Calculated properties

Q: What does r2SCAN meta-GGA give for RbCu2F7 in #15?
A: The volume is 14.2 Å³/atom.

Q: What does r2SCAN meta-GGA give for La2Pt3Sn5 in #36?
A: The volume is 23.1 Å³/atom.

Task: estimate the r2SCAN meta-GGA result for MgPd4Ag4 in #139.
Answer: shear modulus 44.4 GPa, Young's modulus 120 GPa, Poisson ratio 0.35, density 10.1 g/cm³, hydrostatic bulk modulus 129 GPa and universal anisotropy index 1.0

Q: What does r2SCAN meta-GGA give for Fe7Ni2 in #164?
A: The nearest neighbours (Fe–Ni) is 2.45 Å and the nearest neighbours (Fe–Fe) is 2.47 Å.